Crystal; Space group; Case; Method; Remark; Result; expt.
LuZn3N3; P63/mmc, hexagonal; V_Zn^0 defect, Zn-rich; r²SCAN; -; energy of formation 1.83 eV; -
MgZr3N; Pm-3m; interstitial B; r²SCAN; -; "binding energy of a single interstitial B atom 0.45 eV; relaxation volume of one B interstitial 7.5 Å^3; change in the cell's net magnetic moment due to a single boron interstitial 0.00 μB"; -
SrNi3Ge2; P63/mmc, hexagonal; -; r²SCAN; -; "elastic shear modulus 39 GPa; Young's modulus (Y) 104 GPa"; -
Chevrel-phase Mo3S4; -; -; RPBE; on (10−11); "PZC (RPBE) 0.13 V; EDL capacitance calculated with the RPBE functional 14.0 μF/cm²"; -
KMgBO3; P213, cubic; -; HSE; -; calculated band gap 6.18 eV; -
Si2Se; Pmmn, orthorhombic; -; r2SCAN+D4; -; barrier height for layer gliding 7.82 meV/Å²; -
Ba3Sn2P4; P21/c, monoclinic; H_i defect; the study of a defect in HSE06 (with r2SCAN's lattice and size correction); -; "HSE06 donor charge transition level below the conduction band minimum 0.23 eV; EA − E_VBM of the defect (HSE06) 1.15 eV; HSE06 ionization energy of the deepest defect level, measured from the nearer band edge 0.23 eV; E_f(H_i⁺, EF = E_VBM) from HSE06 referenced to H2(g) 0.02 eV"; -
MgCd2ZnS4; I-42m, tetragonal; -; r2SCAN+rVV10; -; B0 66 GPa; -
Zr3SnO8; P2, monoclinic; -; r²SCAN; -; electronic contribution to the dielectric constant from r2SCAN 4.56; -
PaPt3; P63/mmc, hexagonal; -; r²SCAN; -; volume per atom 18.0 Å³ per atom; -
MnAl3; P-1, triclinic; -; r²SCAN; -; "density 3.69 g/cm³; formation energy with respect to competing phases 101 meV per atom; total DOS at the Fermi energy 0.32 per eV per atom"; MnAl3 (phase not stated): density = 3.896 g/cm³ (X-ray)
Ba3W2O9; R-3c; -; r2SCAN+rVV10; -; "elastic shear modulus 34 GPa; Young's modulus (Y) 89 GPa"; -
rock salt SrS; Fm-3m, cubic; -; HSE; -; magnetic moment 0.00 μB per atom; -
SrGe7P10; P1, triclinic; -; GGA-PBEsol; -; ΔHf -0.12 eV/atom; -
RbYBr4; C2/c; (110) surface; r2SCAN+rVV10; -; IP 6.67 eV; -
Zr4CoPd; I422, tetragonal; (332) face; r²SCAN; -; γ_surf 1.75 J/m^2; -